Q: What does r²SCAN give for a neutral Pt vacancy in Ga4PtRu3 [No. 166] (supercell size: 32 atoms, reference: pure elements)?
A: The energy of formation is 2.10 eV.

Q: What does PET-OMAD-S (machine-learned potential) give for a neutral Zn vacancy in Ca3Ag7Zn2 [C2/m] (36-atom cell, from the pure elements)?
A: The energy of formation is 0.83 eV.

Q: What does PET-OMAD-S (machine-learned potential) give for a neutral N vacancy (site 3 of 5) in Zr2Hf3N5 [No. 8] (supercell size: 30 atoms, reference: pure elements)?
A: The energy of formation is 3.76 eV.

Q: What does SevenNet-l3i5 (machine-learned potential) give for a neutral Al interstitial in CaAlAsO [P63mc] (32-atom cell, from the pure elements)?
A: The energy of formation is 2.82 eV.

Q: What does r²SCAN give for neutral interstitial As in In6P3As2Sb [No. 6] (supercell size: 24 atoms, reference: pure elements)?
A: The energy of formation is 2.28 eV.

Task: estimate the PET-MAD-S 1.6 (machine-learned potential) result for a neutral Mo vacancy in V5Mo [P-3m1] (36-atom cell, V-rich).
Answer: energy of formation 2.99 eV

Q: What does r²SCAN give for neutral antisite Pt on the Mg sublattice in Pt6Mg2B [No. 123] (supercell size: 36 atoms, reference: pure elements)?
A: The energy of formation is 3.17 eV.

Q: What does PBEsol give for neutral interstitial Si in PdTi8Si2Sb4 [No. 5] (supercell size: 30 atoms, reference: pure elements) (remark: doubtful: it relaxed to a cell whose proportions differ from the given one's by over 8%)?
A: The energy of formation is 1.00 eV.

Task: estimate the PBEsol result for the neutral O interstitial in nickel monoaluminide [No. 164] (54-atom supercell, Al-rich conditions).
Answer: energy of formation -3.17 eV

Task: estimate the PBEsol result for neutral interstitial O in LuRa2SbO6 [No. 225] (supercell size: 30 atoms, reference: pure elements).
Answer: energy of formation 3.94 eV

Task: estimate the PBEsol result for a neutral Mo vacancy in CuMoTiHf [No. 99] (supercell size: 32 atoms, reference: pure elements).
Answer: energy of formation 2.05 eV

Task: estimate the LDA result for neutral antisite Sb on the As sublattice in GaInAsSb [No. 31] (supercell size: 32 atoms, reference: pure elements) (remark: doubtful: it includes the strain energy of another functional's geometry).
Answer: energy of formation 0.13 eV

Task: estimate the HSE06 result for neutral antisite Mg on the Pd sublattice in Pd2Mg4Sr [No. 136] (supercell size: 28 atoms, reference: pure elements) (remark: doubtful: it includes the strain energy of another functional's geometry).
Answer: energy of formation 2.21 eV

Task: estimate the PBEsol result for neutral antisite Au on the Bi sublattice in BiAuCa [No. 166] (supercell size: 24 atoms, reference: pure elements).
Answer: energy of formation 0.63 eV

Q: What does PET-OMat-S (machine-learned potential) give for neutral antisite Ru on the Cu sublattice in CuCo2Ru [No. 119] (supercell size: 36 atoms, reference: pure elements)?
A: The energy of formation is -0.32 eV.

Task: estimate the LDA result for a neutral Zn vacancy (site 4 of 7) in HgZn7S8 [Cm] (32-atom cell, from the pure elements) (remark: doubtful: it includes the strain energy of another functional's geometry).
Answer: energy of formation 4.19 eV

Q: What does PBEsol give for a neutral B vacancy in PdYBC [No. 129] (supercell size: 32 atoms, reference: pure elements)?
A: The energy of formation is 2.69 eV.

Q: What does BEEF-vdW give for a neutral Pt vacancy in ZnPt2Rh [No. 65] (supercell size: 32 atoms, reference: pure elements) (remark: doubtful: it includes the strain energy of another functional's geometry)?
A: The energy of formation is 1.43 eV.

Task: estimate the MACE-MPA-0 (machine-learned potential) result for a neutral Ru vacancy in GaIr6Ru [No. 123] (supercell size: 32 atoms, reference: pure elements).
Answer: energy of formation 2.12 eV

Task: estimate the rev-vdW-DF2 result for a neutral Br vacancy (site 2 of 2) in manganese(II) bromide [No. 186] (24-atom supercell, Br-rich conditions).
Answer: energy of formation 3.18 eV

Task: estimate the LDA result for a neutral Au vacancy (6-fold site) in YAu5 [F-43m] (24-atom cell, Y-rich) (remark: doubtful: it includes the strain energy of another functional's geometry).
Answer: energy of formation 0.31 eV

Q: What does PET-OMat-S (machine-learned potential) give for the neutral H interstitial in Nb3HfCa4N8 [No. 166] (supercell size: 32 atoms, reference: pure elements)?
A: The energy of formation is 1.17 eV.

Task: estimate the PBEsol result for a neutral La vacancy in Al3Zn5La2 [No. 115] (supercell size: 40 atoms, reference: pure elements).
Answer: energy of formation 4.09 eV

Task: estimate the TM result for neutral antisite Ti on the In sublattice in InWTi2 [No. 123] (supercell size: 32 atoms, reference: pure elements) (remark: doubtful: it includes the strain energy of another functional's geometry).
Answer: energy of formation 1.22 eV